inverse trirutile Mn₂TeO₆ [P4₂/mnm], uniaxially strained by -2% along [110] by PBEsol => highest spin moment of any atom 2.911 μ_B, strain energy E_s 4.671 meV per atom, uniaxial stress (tension positive) -6.879 GPa